(CH3)2NNH2 adsorbed on Ru(0001) precovered with 1.3 dmbd per nm², 1.59 nm² cell, dmbd: 2,3-dimethylbutadiene | r²SCAN+rVV10//rev-vdW-DF2 (remark: the same calculation in rev-vdW-DF2 missed its lab check on clean surfaces; the clean surface's cell may differ in width) | E_ads − E_ads(clean surface), positive if weaker: 0.37 eV
atomic O adsorbed on Mo(110) precovered with 2.3 (Cp) per nm², 1.75 nm² cell | r²SCAN+rVV10//rev-vdW-DF2 (remark: the same calculation in rev-vdW-DF2 missed its lab check on clean surfaces; the clean surface's cell may differ in width) | E_ads − E_ads(clean surface), positive if weaker: -0.08 eV